Simulation summary

Crystal & Symmetry & Method & Remark & Result \\
\hline
Ba$_3$Cu$_2$HgO$_6$ & P4/mmm & r2SCAN shifted to the HSE06 gap & - & computed offset of the absorption onset above the band gap 0.94 eV; optical absorption edge at 10 μm⁻¹ (direct transitions only) 2.73 eV; linear absorption coefficient (direct transitions, 589 nm) 0.00 per μm; theoretical maximum power conversion efficiency of a 0.5 μm thick solar cell from direct absorption 5.2 % \\
Cm$_2$WN$_4$ & Fddd & r2SCAN shifted to the HSE06 gap & - & computed offset of the absorption onset above the band gap 0.42 eV; optical absorption edge at 10 μm⁻¹ (direct transitions only) 3.36 eV; linear absorption coefficient (direct transitions, 589 nm) 0.070 per μm; theoretical maximum power conversion efficiency of a 0.5 μm thick solar cell from direct absorption 13.0 % \\
CrTeI & P3m1 & r2SCAN+rVV10 shifted to the HSE06 gap & - & computed offset of the absorption onset above the band gap 0.78 eV; optical absorption edge at 10 μm⁻¹ (direct transitions only) 1.87 eV; linear absorption coefficient (direct transitions, 589 nm) 19 per μm; theoretical maximum power conversion efficiency of a 0.5 μm thick solar cell from direct absorption 12.5 % \\
K$_4$SI$_2$ & I4/mmm & r2SCAN+rVV10 shifted to the HSE06 gap & - & computed offset of the absorption onset above the band gap 0.14 eV; optical absorption edge at 10 μm⁻¹ (direct transitions only) 5.09 eV; linear absorption coefficient (direct transitions, 589 nm) 0.00 per μm; theoretical maximum power conversion efficiency of a 0.5 μm thick solar cell from direct absorption 9.0 % \\
K$_2$Fe$_2$SeS$_3$ & P1 & r2SCAN+rVV10 shifted to the HSE06 gap & - & computed offset of the absorption onset above the band gap 0.20 eV; optical absorption edge at 10 μm⁻¹ (direct transitions only) 2.82 eV; linear absorption coefficient (direct transitions, 589 nm) 0.00 per μm; theoretical maximum power conversion efficiency of a 0.5 μm thick solar cell from direct absorption 11.6 % \\
Na$_2$MgHfTe$_4$ & P2/m & r2SCAN+rVV10 shifted to the HSE06 gap & - & computed offset of the absorption onset above the band gap 0.03 eV; optical absorption edge at 10 μm⁻¹ (direct transitions only) 2.21 eV; linear absorption coefficient (direct transitions, 589 nm) 3.3 per μm; theoretical maximum power conversion efficiency of a 0.5 μm thick solar cell from direct absorption 25.4 % \\
Rb2CoCl5 & P2/m & r2SCAN+U+rVV10 shifted to the HSE06 gap & - & computed offset of the absorption onset above the band gap 0.06 eV; optical absorption edge at 10 μm⁻¹ (direct transitions only) 2.18 eV; linear absorption coefficient (direct transitions, 589 nm) 3.6 per μm; theoretical maximum power conversion efficiency of a 0.5 μm thick solar cell from direct absorption 26.6 % \\
K$_3$YNp$_2$Te$_6$ & C2/m & r2SCAN+rVV10 shifted to the HSE06 gap & - & computed offset of the absorption onset above the band gap 0.23 eV; optical absorption edge at 10 μm⁻¹ (direct transitions only) 2.20 eV; theoretical maximum power conversion efficiency of a 0.5 μm thick solar cell from direct absorption 20.6 % \\
paraelectric hexagonal YMnO3 & P63/mmc & r2SCAN+U shifted to the HSE06 gap & - & computed offset of the absorption onset above the band gap 0.22 eV; optical absorption edge at 10 μm⁻¹ (direct transitions only) 2.61 eV; linear absorption coefficient (direct transitions, 589 nm) 0.00 per μm; theoretical maximum power conversion efficiency of a 0.5 μm thick solar cell from direct absorption 10.1 % \\
KLaSe$_4$ & P4/nbm & r2SCAN+rVV10 shifted to the HSE06 gap & - & computed offset of the absorption onset above the band gap 0.81 eV; optical absorption edge at 10 μm⁻¹ (direct transitions only) 2.82 eV; linear absorption coefficient (direct transitions, 589 nm) 0.00 per μm; theoretical maximum power conversion efficiency of a 0.5 μm thick solar cell from direct absorption 9.1 % \\
LiCe$_2$HO$_3$ & Immm & r2SCAN shifted to the HSE06 gap & - & computed offset of the absorption onset above the band gap 0.01 eV; optical absorption edge at 10 μm⁻¹ (direct transitions only) 1.90 eV; linear absorption coefficient (direct transitions, 589 nm) 12 per μm; theoretical maximum power conversion efficiency of a 0.5 μm thick solar cell from direct absorption 25.5 % \\
CaAg$_2$GeS$_4$ & I$\bar{4}$2m & r2SCAN shifted to the HSE06 gap & - & computed offset of the absorption onset above the band gap 1.57 eV; optical absorption edge at 10 μm⁻¹ (direct transitions only) 3.40 eV; linear absorption coefficient (direct transitions, 589 nm) 0.12 per μm; theoretical maximum power conversion efficiency of a 0.5 μm thick solar cell from direct absorption 4.4 % \\
NaCd$_2$Zn$_2$P$_3$ & R$\bar{3}$m & r2SCAN shifted to the HSE06 gap & - & computed offset of the absorption onset above the band gap 0.08 eV; optical absorption edge at 10 μm⁻¹ (direct transitions only) 2.41 eV; linear absorption coefficient (direct transitions, 589 nm) 4.0 per μm; theoretical maximum power conversion efficiency of a 0.5 μm thick solar cell from direct absorption 27.9 % \\
K$_2$HgUI$_6$ & R3 & r2SCAN+U shifted to the HSE06 gap & - & computed offset of the absorption onset above the band gap 0.13 eV; optical absorption edge at 10 μm⁻¹ (direct transitions only) 3.56 eV; linear absorption coefficient (direct transitions, 589 nm) 2.2 per μm; theoretical maximum power conversion efficiency of a 0.5 μm thick solar cell from direct absorption 16.2 % \\
Pm2GeI2 & P-3m1 & r2SCAN+rVV10 shifted to the HSE06 gap & 4f levels left out & computed offset of the absorption onset above the band gap 0.32 eV; optical absorption edge at 10 μm⁻¹ (direct transitions only) 0.76 eV; linear absorption coefficient (direct transitions, 589 nm) 32 per μm; theoretical maximum power conversion efficiency of a 0.5 μm thick solar cell from direct absorption 8.5 % \\
Sm$_2$FeN$_3$ & Immm & r2SCAN shifted to the HSE06 gap & 4f levels left out & computed offset of the absorption onset above the band gap 0.09 eV; optical absorption edge at 10 μm⁻¹ (direct transitions only) 1.52 eV; linear absorption coefficient (direct transitions, 589 nm) 35 per μm; theoretical maximum power conversion efficiency of a 0.5 μm thick solar cell from direct absorption 31.0 % \\